Simulation summary

Calculations on 3R-MoSSe with PBE+D3(BJ) yield an electron band mass of 0.59 mₑ.

With LDA, we obtain for WMoSeTe₃ in Pm (remark: doubtful) an electron band mass of 0.51 mₑ.

Calculations on ordered WS₀.₅Se₁.₅ in C2/m with GLLB-SC (remark: doubtful) yield an electron band mass of 0.53 mₑ.

With rSCAN, we obtain for CsPbI₂Cl in P4/mmm an electron band mass of 0.19 mₑ.

Calculations on Ge₂NPO in Cc with AM05 yield an electron band mass of 0.27 mₑ.

Calculations on ordered InSe₀.₅S₀.₅ in P6₃mc with r²SCAN yield an electron band mass of 0.15 mₑ.

Calculations on a sheet of PbSeO3 in P21/m (2 layers) with PBE+rVV10L yield an electron band mass of 0.57 mₑ.

With r²SCAN, we obtain for Ga5AlSb6 in C222 an electron band mass of 0.04 mₑ.

Calculations on beta-ZrNCl with r2SCAN+rVV10 yield an electron band mass of 0.81 mₑ.

With LDA, we obtain for scandium zinc indium oxide (ScZnInO₄) in R3m an electron band mass of 0.25 mₑ.

Calculations on cesium rubidium platinum chloride (CsRbPtCl₆) in F4̄3m with PBE yield an electron band mass of 0.92 mₑ.

Calculations on ordered Sb₂Se₁.₅S₁.₅ in Pmn2₁ with PBE+D3(BJ) yield an electron band mass of 0.46 mₑ.

With PBEsol, we obtain for Pb₂Sb₃AsO₁₂ in P312 an electron band mass of 0.39 mₑ.

Calculations on a nanosheet of rhombohedral WS₂ (2 layers thick) with r2SCAN+D3(BJ) yield an electron band mass of 0.30 mₑ.

With r²SCAN, we obtain for Al₂In₂GaAs₂Sb₃ in Pm (remark: doubtful: the gap is so narrow that the bands may be inverted) an electron band mass of 0.04 mₑ.

With r2SCAN+D3(BJ)-ATM, we obtain for a nanosheet of Zr₄N₄Cl₃I an electron band mass of 0.35 mₑ.

Calculations on Ge₂SnSi₃N₈ in Cm with PBE yield an electron band mass of 0.33 mₑ.

With revPBE, we obtain for lithium indium cobalt oxide (Li₃InCo₂O₆) in C2/m an electron band mass of 1.85 mₑ.

With PBE, we obtain for Li₂CS₃ in C2/c an electron band mass of 0.92 mₑ.

Calculations on cubic CsPbBr3 in Pm-3m with PBE yield an electron band mass of 0.23 mₑ.

Calculations on Zn2Ge2As3P in C2 with r²SCAN yield an electron band mass of 0.06 mₑ.

With LDA, we obtain for a nanosheet of lead iodide (PbI₂) in Cmce (4 layers thick) an electron band mass of 0.24 mₑ.

With LDA, we obtain for Cd4S2TeSe in I-42m an electron band mass of 0.07 mₑ.

Calculations on Sc₂OSSe in P6₃mc with LDA yield an electron band mass of 0.44 mₑ.